Relaxed structures from a DFT study of these cases:
- S on Si's site with added H near the interface of pseudomorphic Si0.75Ge0.25 on Si(001)
- S on Si's site near the interface of pseudomorphic Si0.75Ge0.25 on Si(001)

They can include metastable forms and reference structures, such as a clean host or a free molecule. Learned potentials proposed many of the starting structures, and made any amorphous part.

A periodic cell (Ge30HSSi209, charge +1), relaxed in r2SCAN:
241
Lattice="12.174 0 0 0 12.174 0 0 0 32.9198" pbc="T T T"
Si 7.913 0.622 0.683
Si 11.564 1.875 0.69
Si 3.038 3.054 0.708
Si 6.682 4.309 0.687
Ge 10.347 5.499 0.709
Si 1.832 6.706 0.711
Si 5.471 7.947 0.707
Ge 9.123 9.157 0.713
Ge 0.63 10.33 0.691
Si 4.268 11.587 0.717
Ge 0.011 0.049 2.083
Si 3.656 1.241 2.079
Ge 7.311 2.469 2.077
Si 10.973 3.661 2.096
Si 2.408 4.872 2.061
Si 6.108 6.131 2.054
Si 9.753 7.331 2.115
Si 1.233 8.504 2.109
Si 4.858 9.762 2.087
Si 8.469 11.004 2.081
Ge 4.249 5.524 3.434
Si 7.912 6.739 3.433
Si 1.856 0.642 3.465
Si 5.468 1.829 3.453
Si 9.165 3.067 3.462
Si 0.602 4.301 3.458
Si 11.581 7.92 3.472
Si 3.041 9.167 3.467
Si 6.67 10.383 3.459
Ge 10.299 11.601 3.485
Si 6.089 0.041 4.83
Ge 8.532 4.908 4.847
Si 3.61 7.346 4.835
Si 7.296 8.546 4.785
Si 10.962 9.742 4.81
Si 2.464 11.012 4.82
Si 9.725 1.289 4.874
Ge 1.204 2.465 4.874
Ge 4.869 3.655 4.871
Si 0.003 6.102 4.853
Si 7.893 0.698 6.197
Si 10.378 5.494 6.248
Si 1.82 6.712 6.219
Ge 5.477 7.919 6.193
Ge 9.134 9.112 6.196
Ge 0.601 10.41 6.195
Si 4.261 11.665 6.194
Si 11.523 1.863 6.275
Si 3.031 3.081 6.279
Si 6.706 4.288 6.254
Si 1.178 8.541 7.543
Si 12.172 0.059 7.633
Si 3.663 1.271 7.631
Si 7.304 2.482 7.617
Si 2.428 4.905 7.62
Si 6.078 6.088 7.613
Si 9.72 7.277 7.615
Ge 4.876 9.828 7.572
Ge 8.558 11.041 7.566
Si 10.943 3.688 7.652
Ge 2.964 9.214 8.934
Si 6.723 10.448 8.924
Si 1.83 0.665 8.981
Si 5.491 1.913 8.998
Si 9.104 3.064 9.02
Si 0.613 4.294 8.998
Si 4.258 5.5 8.98
Si 7.891 6.698 8.967
Ge 11.554 7.943 8.994
Si 10.377 11.603 9.012
Ge 3.601 7.352 10.322
Ge 7.332 8.618 10.277
Ge 6.117 0.063 10.366
Si 9.737 1.232 10.37
Si 1.249 2.48 10.353
Si 4.851 3.716 10.406
Si 8.482 4.911 10.381
Si 0.036 6.103 10.378
Si 10.947 9.782 10.405
Si 2.366 11.02 10.36
Si 5.432 8.124 11.575
Ge 11.602 1.801 11.745
Ge 10.351 5.498 11.74
Ge 4.206 11.637 11.741
Si 7.973 0.583 11.777
Si 3.041 3.069 11.761
Si 6.736 4.145 11.778
Si 1.823 6.714 11.776
Si 9.122 9.162 11.757
Si 0.604 10.357 11.761
H 5.865 6.958 12.345
Si 2.489 4.9 13.12
Si 9.663 7.317 13.104
Si 1.211 8.531 13.12
Si 3.612 1.266 13.153
Si 7.371 2.367 13.156
Ge 10.999 3.657 13.185
Ge 4.85 9.781 13.154
Si 8.54 10.945 13.159
Si 0.016 12.139 13.164
S 6.335 5.341 13.718
Si 1.836 0.569 14.52
Ge 5.487 1.802 14.538
Si 0.699 4.266 14.534
Ge 11.522 7.927 14.514
Si 3.015 9.107 14.527
Si 6.72 10.345 14.53
Si 10.363 11.543 14.52
Si 9.141 3.053 14.553
Si 4.244 5.381 14.638
Si 7.989 6.636 14.63
Ge 9.737 1.197 15.925
Ge 1.244 2.406 15.927
Ge 0.033 6.065 15.932
Si 3.698 7.311 15.891
Si 7.282 8.507 15.89
Si 10.948 9.758 15.925
Si 2.439 10.93 15.901
Si 6.091 12.123 15.934
Si 4.87 3.594 16.007
Si 8.584 4.827 15.989
Si 7.888 0.576 17.308
Si 11.574 1.81 17.324
Si 6.716 4.248 17.312
Si 10.385 5.439 17.348
Si 1.892 6.68 17.292
Si 5.494 7.901 17.292
Si 9.132 9.097 17.264
Si 0.617 10.337 17.276
Si 4.256 11.533 17.28
Si 3.062 3 17.358
Si 1.246 8.512 18.638
Si 8.517 10.921 18.646
Si 3.666 1.167 18.681
Si 7.312 2.412 18.667
Si 10.982 3.62 18.696
Si 2.458 4.854 18.672
Si 6.102 6.076 18.661
Si 9.754 7.291 18.653
Si 4.875 9.724 18.653
Si 0.014 12.149 18.659
Si 1.832 0.582 20.031
Si 5.489 1.806 20.029
Si 9.138 3.022 20.03
Si 0.632 4.25 20.036
Si 4.279 5.469 20.027
Si 7.928 6.689 20.018
Si 11.588 7.902 20.002
Si 3.054 9.119 20.018
Si 6.7 10.329 20.018
Si 10.352 11.539 20.004
Si 9.748 1.191 21.377
Si 1.236 2.419 21.385
Si 4.881 3.638 21.383
Si 8.53 4.858 21.378
Si 0.01 6.082 21.378
Si 3.662 7.296 21.381
Si 7.313 8.51 21.381
Si 10.972 9.724 21.37
Si 2.446 10.938 21.389
Si 6.101 12.156 21.384
Si 7.925 0.594 22.742
Si 11.573 1.815 22.734
Si 3.056 3.035 22.744
Si 6.706 4.253 22.74
Si 10.356 5.473 22.735
Si 1.834 6.692 22.739
Si 5.487 7.906 22.741
Si 9.143 9.121 22.734
Si 0.615 10.338 22.741
Si 4.272 11.557 22.741
Si 3.664 1.211 24.101
Si 7.316 2.426 24.096
Si 10.964 3.645 24.093
Si 2.442 4.865 24.097
Si 6.095 6.08 24.099
Si 9.747 7.298 24.097
Si 1.224 8.516 24.101
Si 4.88 9.733 24.1
Si 8.535 10.946 24.1
Si 0.009 12.168 24.098
Si 1.833 0.61 25.456
Si 5.488 1.824 25.457
Si 9.138 3.041 25.456
Si 0.614 4.261 25.455
Si 4.266 5.477 25.455
Si 7.921 6.693 25.456
Si 11.57 7.911 25.459
Si 3.05 9.132 25.456
Si 6.705 10.345 25.458
Si 10.357 11.565 25.46
Si 6.094 -0.001 26.816
Si 9.747 1.22 26.82
Si 1.224 2.439 26.816
Si 4.876 3.652 26.813
Si 8.526 4.867 26.815
Si 0.004 6.087 26.817
Si 3.658 7.306 26.812
Si 7.313 8.521 26.816
Si 10.964 9.74 26.818
Si 2.443 10.961 26.815
Si 7.916 0.615 28.176
Si 11.572 1.836 28.178
Si 3.05 3.052 28.173
Si 6.697 4.264 28.175
Si 10.349 5.481 28.175
Si 1.831 6.704 28.172
Si 5.483 7.916 28.169
Si 9.136 9.139 28.177
Si 0.617 10.356 28.173
Si 4.265 11.573 28.176
Si 0.01 0.01 29.532
Si 3.656 1.229 29.536
Si 7.303 2.44 29.536
Si 10.961 3.662 29.542
Si 2.442 4.882 29.531
Si 6.084 6.092 29.531
Si 9.739 7.309 29.53
Si 1.227 8.533 29.532
Si 4.877 9.743 29.527
Si 8.526 10.968 29.537
Si 1.831 0.623 30.896
Si 5.476 1.842 30.902
Si 9.127 3.054 30.894
Si 0.619 4.279 30.893
Si 4.259 5.494 30.9
Si 7.906 6.711 30.886
Si 11.568 7.923 30.88
Si 3.057 9.139 30.892
Si 6.694 10.363 30.892
Si 10.355 11.587 30.889
Si 8.499 4.883 32.238
Si 0.024 6.115 32.246
Si 7.279 8.531 32.244
Si 10.956 9.751 32.223
Si 2.475 10.976 32.242
Si 6.085 0.014 32.259
Si 9.744 1.234 32.259
Si 1.222 2.453 32.254
Si 4.859 3.67 32.264
Si 3.654 7.32 32.268

A periodic cell (Ge30HSSi209, net moment 1 μB), relaxed in r2SCAN:
241
Lattice="12.174 0 0 0 12.174 0 0 0 32.9198" pbc="T T T"
Si 7.924 0.589 0.689
Si 11.568 1.848 0.691
Si 3.044 3.024 0.71
Si 6.686 4.278 0.691
Ge 10.349 5.467 0.716
Si 1.834 6.675 0.704
Si 5.476 7.915 0.704
Ge 9.128 9.126 0.713
Ge 0.635 10.301 0.689
Si 4.278 11.555 0.711
Ge 0.02 0.018 2.082
Si 3.671 1.204 2.074
Ge 7.32 2.434 2.082
Si 10.975 3.625 2.106
Si 2.414 4.843 2.058
Si 6.114 6.099 2.056
Si 9.758 7.301 2.12
Si 1.235 8.468 2.102
Si 4.864 9.727 2.083
Si 8.485 10.967 2.088
Ge 4.257 5.483 3.436
Si 7.92 6.697 3.438
Si 1.875 0.595 3.454
Si 5.481 1.783 3.457
Si 9.172 3.016 3.478
Si 0.613 4.266 3.457
Si 11.59 7.885 3.476
Si 3.047 9.117 3.457
Si 6.68 10.336 3.455
Ge 10.322 11.553 3.497
Si 3.624 7.305 4.839
Si 7.307 8.504 4.792
Si 10.99 9.697 4.837
Si 2.466 10.953 4.808
Si 6.096 12.156 4.831
Si 9.733 1.226 4.89
Ge 1.232 2.421 4.851
Ge 4.884 3.612 4.869
Ge 8.545 4.866 4.854
Si 0.016 6.069 4.856
Si 7.895 0.612 6.214
Si 11.564 1.805 6.246
Si 10.396 5.452 6.25
Si 1.837 6.669 6.224
Ge 5.492 7.867 6.204
Ge 9.147 9.068 6.203
Ge 0.642 10.346 6.234
Si 4.258 11.589 6.175
Si 3.049 3.03 6.274
Si 6.718 4.236 6.258
Si 0.013 0.016 7.637
Si 3.658 1.189 7.595
Si 7.313 2.411 7.602
Si 10.992 3.623 7.609
Si 2.452 4.861 7.613
Si 6.103 6.039 7.625
Si 9.735 7.239 7.617
Si 1.234 8.475 7.602
Ge 4.881 9.773 7.583
Ge 8.541 10.954 7.622
Si 5.477 1.815 8.947
Si 9.156 2.994 8.944
Si 1.847 0.61 8.989
Si 0.639 4.245 8.983
Si 4.281 5.429 8.984
Si 7.924 6.635 8.979
Ge 11.567 7.9 9.007
Ge 3.041 9.124 9.024
Si 6.69 10.339 8.996
Si 10.388 11.567 9.016
Si 4.866 3.6 10.335
Si 8.562 4.803 10.293
Ge 6.127 0.018 10.373
Si 9.745 1.205 10.359
Si 1.27 2.441 10.358
Si 0.067 6.054 10.367
Ge 3.683 7.226 10.448
Ge 7.324 8.494 10.38
Si 10.976 9.764 10.403
Si 2.388 10.969 10.385
Si 6.777 4.056 11.549
Ge 11.606 1.775 11.742
Ge 10.387 5.432 11.695
Si 9.142 9.212 11.744
Si 7.962 0.622 11.782
Si 3.067 3.05 11.756
Si 1.806 6.684 11.807
Si 5.5 7.922 11.84
Si 0.618 10.323 11.78
Ge 4.232 11.579 11.759
H 8.058 6.721 12.022
Si 9.318 7.189 12.878
Si 7.34 2.447 13.116
Si 2.473 4.875 13.138
Si 3.616 1.24 13.152
Ge 11.007 3.64 13.18
Si 1.157 8.498 13.157
Ge 4.849 9.732 13.23
Si 8.539 10.977 13.156
Si 0.011 12.12 13.162
S 5.997 6.206 13.36
Ge 11.342 7.891 14.402
Si 1.822 0.585 14.518
Ge 5.483 1.854 14.515
Si 9.107 3.094 14.522
Si 0.673 4.283 14.546
Si 10.354 11.558 14.529
Si 4.205 5.549 14.609
Si 2.955 9.118 14.556
Si 6.728 10.387 14.558
Si 7.855 6.766 14.657
Si 6.079 0.008 15.928
Ge 9.715 1.238 15.903
Ge 1.229 2.429 15.92
Si 4.889 3.703 15.917
Si 8.479 4.881 15.922
Ge 12.162 6.127 15.892
Si 10.942 9.74 15.894
Si 2.41 10.959 15.912
Si 3.611 7.36 15.961
Si 7.278 8.594 15.976
Si 7.88 0.614 17.305
Si 11.549 1.845 17.312
Si 3.07 3.081 17.291
Si 6.686 4.279 17.308
Si 10.319 5.491 17.277
Si 1.81 6.716 17.32
Si 5.452 7.951 17.308
Si 9.142 9.162 17.296
Si 0.576 10.366 17.269
Si 4.241 11.574 17.269
Si 12.161 0.011 18.649
Si 3.658 1.235 18.638
Si 9.727 7.319 18.643
Si 7.288 2.444 18.66
Si 10.932 3.673 18.65
Si 2.43 4.888 18.66
Si 6.074 6.114 18.655
Si 1.199 8.555 18.652
Si 4.845 9.771 18.665
Si 8.51 10.972 18.662
Si 1.82 0.631 19.997
Si 5.468 1.834 20.02
Si 9.117 3.055 20.016
Si 0.593 4.278 20.006
Si 4.253 5.495 20.019
Si 7.905 6.715 20.011
Si 11.552 7.928 20.009
Si 3.022 9.154 20.019
Si 6.683 10.363 20.018
Si 10.339 11.581 20.017
Si 6.08 0.011 21.381
Si 9.73 1.23 21.377
Si 1.206 2.45 21.364
Si 4.861 3.665 21.375
Si 8.51 4.884 21.371
Si 12.166 6.104 21.369
Si 3.641 7.324 21.373
Si 7.293 8.536 21.376
Si 10.944 9.752 21.373
Si 2.424 10.983 21.372
Si 7.907 0.617 22.737
Si 11.559 1.838 22.731
Si 3.032 3.057 22.729
Si 6.689 4.27 22.734
Si 10.341 5.489 22.728
Si 1.817 6.709 22.732
Si 5.469 7.924 22.734
Si 9.121 9.141 22.735
Si 0.598 10.363 22.73
Si 4.251 11.578 22.735
Si 12.165 0.012 24.093
Si 3.643 1.231 24.091
Si 7.3 2.444 24.094
Si 10.951 3.663 24.091
Si 2.427 4.881 24.091
Si 6.08 6.096 24.092
Si 9.733 7.313 24.091
Si 1.211 8.536 24.09
Si 4.862 9.75 24.093
Si 8.515 10.966 24.097
Si 1.82 0.618 25.451
Si 5.472 1.833 25.45
Si 9.127 3.049 25.452
Si 0.604 4.27 25.452
Si 4.255 5.484 25.45
Si 7.909 6.7 25.451
Si 11.56 7.921 25.451
Si 3.038 9.139 25.451
Si 6.689 10.354 25.453
Si 10.343 11.573 25.456
Si 6.081 0.006 26.812
Si 9.736 1.224 26.817
Si 1.214 2.443 26.813
Si 4.866 3.657 26.81
Si 8.517 4.872 26.812
Si 12.17 6.094 26.813
Si 3.648 7.31 26.808
Si 7.303 8.525 26.81
Si 10.954 9.745 26.813
Si 2.432 10.965 26.81
Si 7.908 0.611 28.172
Si 11.565 1.831 28.175
Si 3.044 3.047 28.172
Si 6.691 4.259 28.172
Si 10.344 5.477 28.171
Si 1.826 6.7 28.17
Si 5.478 7.911 28.165
Si 9.129 9.133 28.172
Si 0.61 10.351 28.17
Si 4.257 11.569 28.173
Si 0.006 0.002 29.53
Si 3.653 1.222 29.536
Si 7.299 2.433 29.535
Si 10.956 3.654 29.539
Si 2.437 4.873 29.529
Si 6.08 6.084 29.529
Si 9.734 7.301 29.527
Si 1.222 8.525 29.53
Si 4.873 9.736 29.523
Si 8.522 10.96 29.532
Si 1.83 0.606 30.895
Si 5.477 1.823 30.904
Si 9.126 3.037 30.893
Si 0.617 4.261 30.891
Si 4.259 5.476 30.898
Si 7.905 6.693 30.884
Si 11.566 7.904 30.878
Si 3.056 9.122 30.889
Si 6.695 10.345 30.888
Si 10.354 11.57 30.886
Si 8.499 4.863 32.24
Si 0.021 6.091 32.245
Si 7.28 8.511 32.242
Si 10.958 9.731 32.221
Si 2.477 10.956 32.24
Si 9.746 1.214 32.259
Si 1.224 2.434 32.255
Si 4.861 3.65 32.264
Si 3.654 7.3 32.265
Si 6.094 12.165 32.258

A periodic cell (Ge30HSSi209, net moment 1 μB), relaxed in r2SCAN:
241
Lattice="12.174 0 0 0 12.174 0 0 0 32.9198" pbc="T T T"
Si 7.912 0.603 0.683
Si 11.562 1.856 0.69
Si 3.038 3.034 0.709
Si 6.68 4.289 0.69
Ge 10.341 5.476 0.713
Si 1.827 6.683 0.705
Si 5.469 7.928 0.705
Ge 9.119 9.137 0.711
Ge 0.628 10.31 0.687
Si 4.269 11.567 0.712
Ge 0.009 0.025 2.08
Si 3.657 1.215 2.077
Ge 7.307 2.445 2.081
Si 10.962 3.631 2.102
Si 2.403 4.85 2.058
Si 6.101 6.109 2.054
Si 9.744 7.309 2.114
Si 1.222 8.476 2.099
Si 4.852 9.739 2.084
Si 8.465 10.981 2.079
Ge 4.244 5.495 3.435
Si 7.906 6.709 3.435
Si 1.859 0.606 3.459
Si 5.466 1.797 3.457
Si 9.158 3.026 3.477
Si 0.596 4.272 3.451
Si 11.572 7.895 3.468
Si 3.03 9.128 3.453
Si 6.666 10.353 3.456
Ge 10.297 11.573 3.482
Si 6.083 0.002 4.833
Ge 8.524 4.875 4.85
Si 12.167 6.074 4.843
Si 3.602 7.317 4.834
Si 7.286 8.515 4.785
Si 10.954 9.715 4.809
Si 2.451 10.96 4.808
Si 9.715 1.238 4.892
Ge 1.198 2.429 4.857
Ge 4.86 3.623 4.87
Si 7.883 0.63 6.223
Si 10.376 5.461 6.243
Si 1.806 6.681 6.209
Ge 5.47 7.881 6.197
Ge 9.126 9.082 6.192
Ge 0.592 10.375 6.198
Si 4.249 11.595 6.175
Si 11.529 1.823 6.268
Si 3.015 3.041 6.268
Si 6.698 4.245 6.255
Si 1.167 8.504 7.545
Si 12.159 0.022 7.64
Si 3.625 1.194 7.581
Si 7.294 2.43 7.614
Si 10.948 3.648 7.632
Si 2.406 4.871 7.603
Si 6.065 6.046 7.612
Si 9.718 7.25 7.601
Ge 4.873 9.781 7.592
Ge 8.525 10.962 7.619
Si 5.449 1.795 8.925
Si 7.9 6.647 8.947
Ge 2.954 9.171 8.94
Si 1.822 0.625 8.987
Si 9.115 3.031 8.995
Si 0.6 4.268 8.999
Si 4.238 5.434 8.962
Ge 11.539 7.919 8.995
Si 6.698 10.333 9.017
Si 10.361 11.575 9.025
Si 4.817 3.574 10.293
Si 8.495 4.868 10.341
Ge 3.574 7.29 10.316
Ge 6.112 0.017 10.377
Si 9.722 1.219 10.369
Si 1.24 2.45 10.352
Si 0.004 6.08 10.381
Ge 7.334 8.47 10.39
Si 10.945 9.763 10.411
Si 2.373 10.981 10.371
Si 6.652 4.173 11.595
Ge 11.581 1.801 11.745
Si 3.04 3.027 11.75
Si 5.414 7.867 11.671
Si 7.933 0.669 11.789
Ge 10.308 5.527 11.755
Si 1.794 6.671 11.784
Si 9.14 9.174 11.8
Si 0.605 10.342 11.771
Ge 4.237 11.525 11.766
S 5.434 5.81 12.599
Si 3.616 1.21 13.144
Si 7.298 2.508 13.141
Si 2.378 4.831 13.137
Si 1.269 8.534 13.126
Ge 10.928 3.66 13.175
Si 9.757 7.375 13.169
Ge 4.925 9.647 13.209
Si 8.534 11.005 13.157
Si 0.014 12.141 13.162
H 6.932 6.437 13.986
Si 1.832 0.577 14.521
Ge 5.469 1.834 14.525
Si 0.607 4.251 14.529
Ge 11.607 7.974 14.53
Si 10.363 11.574 14.525
Si 9.081 3.106 14.552
Si 4.111 5.449 14.572
Si 3.039 9.116 14.56
Si 6.767 10.361 14.569
Si 8.133 6.813 14.745
Ge 9.728 1.245 15.912
Ge 1.245 2.427 15.918
Si 4.909 3.702 15.911
Ge 0.049 6.085 15.94
Si 3.696 7.321 15.914
Si 10.974 9.798 15.939
Si 2.453 10.955 15.908
Si 6.1 12.164 15.923
Si 8.594 4.898 15.987
Si 7.389 8.611 16.008
Si 7.897 0.614 17.309
Si 11.576 1.843 17.321
Si 3.1 3.077 17.286
Si 6.728 4.302 17.287
Si 1.897 6.714 17.312
Si 5.523 7.94 17.28
Si 0.634 10.376 17.289
Si 4.272 11.571 17.275
Si 10.394 5.476 17.354
Si 9.193 9.197 17.355
Si 3.682 1.234 18.642
Si 7.313 2.46 18.648
Si 4.883 9.754 18.647
Si 0.021 0.016 18.664
Si 10.994 3.657 18.697
Si 2.473 4.881 18.664
Si 6.11 6.115 18.655
Si 9.772 7.328 18.674
Si 1.241 8.544 18.653
Si 8.548 11.001 18.699
Si 1.853 0.633 20.011
Si 5.497 1.842 20.016
Si 9.143 3.057 20.021
Si 0.65 4.275 20.034
Si 4.291 5.498 20.023
Si 7.935 6.719 20.02
Si 11.597 7.933 20.026
Si 3.062 9.152 20.016
Si 6.708 10.362 20.02
Si 10.377 11.597 20.043
Si 6.103 0.016 21.377
Si 9.758 1.243 21.394
Si 1.247 2.448 21.387
Si 4.891 3.667 21.379
Si 8.538 4.886 21.377
Si 0.027 6.104 21.383
Si 3.669 7.323 21.376
Si 7.318 8.539 21.382
Si 10.975 9.756 21.386
Si 2.453 10.978 21.373
Si 7.929 0.62 22.741
Si 11.587 1.849 22.745
Si 3.068 3.059 22.743
Si 6.715 4.274 22.739
Si 10.367 5.493 22.734
Si 1.848 6.713 22.742
Si 5.493 7.928 22.739
Si 9.145 9.146 22.74
Si 0.628 10.367 22.738
Si 4.276 11.583 22.736
Si 0.013 0.016 24.099
Si 3.668 1.231 24.101
Si 7.318 2.446 24.098
Si 10.973 3.671 24.102
Si 2.45 4.884 24.1
Si 6.1 6.099 24.097
Si 9.753 7.316 24.095
Si 1.232 8.539 24.098
Si 4.882 9.754 24.096
Si 8.534 10.969 24.101
Si 1.838 0.624 25.457
Si 5.492 1.836 25.458
Si 9.144 3.054 25.456
Si 0.623 4.278 25.46
Si 4.275 5.49 25.457
Si 7.927 6.705 25.455
Si 11.577 7.926 25.455
Si 3.056 9.146 25.456
Si 6.706 10.358 25.457
Si 10.36 11.578 25.458
Si 6.094 0.008 26.817
Si 9.748 1.228 26.819
Si 1.226 2.449 26.817
Si 4.879 3.661 26.815
Si 8.528 4.876 26.816
Si 0.008 6.101 26.818
Si 3.661 7.316 26.812
Si 7.315 8.53 26.813
Si 10.966 9.75 26.816
Si 2.444 10.97 26.815
Si 7.918 0.617 28.175
Si 11.575 1.838 28.177
Si 3.053 3.055 28.175
Si 6.701 4.266 28.176
Si 10.353 5.483 28.173
Si 1.836 6.709 28.174
Si 5.487 7.919 28.169
Si 9.138 9.14 28.174
Si 0.619 10.358 28.173
Si 4.266 11.576 28.177
Si 0.009 0.008 29.532
Si 3.656 1.228 29.537
Si 7.303 2.438 29.536
Si 10.96 3.66 29.54
Si 2.441 4.881 29.532
Si 6.084 6.091 29.531
Si 9.738 7.307 29.528
Si 1.226 8.532 29.534
Si 4.877 9.742 29.526
Si 8.525 10.965 29.534
Si 1.831 0.615 30.896
Si 5.477 1.833 30.902
Si 9.128 3.045 30.894
Si 0.619 4.269 30.892
Si 4.26 5.486 30.9
Si 7.906 6.702 30.885
Si 11.567 7.912 30.879
Si 3.058 9.131 30.891
Si 6.695 10.355 30.889
Si 10.355 11.578 30.887
Si 8.495 4.87 32.238
Si 0.017 6.098 32.245
Si 7.275 8.519 32.242
Si 10.952 9.738 32.221
Si 2.473 10.964 32.24
Si 6.085 0.001 32.256
Si 9.742 1.222 32.258
Si 1.22 2.442 32.255
Si 4.858 3.657 32.264
Si 3.65 7.308 32.267
